We ran r²SCAN on the Ta_{Sc} defect (14-fold site) in orthorhombic Sc3Mg5 (space group No. 65) (1/12 substitution) and found that its density of states within about 0.4 eV of the Fermi energy is 0.765 states/eV per atom.
We ran HSE06 on the V_{Cu}[0] defect in a sheet of CuF3 (32-atom host supercell) and found that its ionization energy is 11.58 eV.
We ran HSE06 on the Al_{Cu} defect in velikite (SnHgCu2S4) (1/8 substitution) (remark: doubtful: it includes the strain energy of another functional's geometry) and found that its substitutional energy is 0.67 eV.
When the Ta_{Zn} defect in hexagonal ZnTe (space group No. 181) (1/12 substitution) is calculated with r²SCAN, the substitutional energy is 2.37 eV.
We ran r²SCAN on the V_{Cr}[0] defect (14-fold site) in tetragonal Cr5W4 (space group No. 139) (27-atom host supercell) and found that its average nearest-neighbor outward relaxation at the defect site is 0.004 Å and its largest host-atom relaxation distance is 0.083 Å.
We ran r²SCAN on the (11-20) surface of ScAlN2 (space group P3m1) (6.6 Å film) and found that its specific surface energy is 1.62 J/m².
When the (101) surface of SrRuGa (space group P4/nmm) (3.8 Å film) is calculated with HSEsol, the density of states within about 0.2 eV of the Fermi energy is 0.319 states/eV per atom.
We ran HSE06 on the (110) surface of tetragonal Pt5Ru3 (space group No. 123) (9.6 Å thick film) and found that its work function is 5.45 eV.
We ran HSE06 on Ba3SrNi2H8 (space group Amm2) and found that its heat of formation is -0.44 eV/atom.
When the (001) surface of ZrPd2Cu (space group Pmmn) (9.7 Å film) is calculated with EAM (force field), the specific surface energy is 2.03 J/m².
When 1T-SiTe2 is calculated with LDA, the density of states within about 0.4 eV of the Fermi energy is 0.475 states/eV per atom.
We ran r²SCAN on the C_{i}[0] defect in tetragonal PtLa4 (space group No. 87) (25-atom host supercell) and found that its density of states within about 0.4 eV of the Fermi energy is 1.173 states/eV per atom.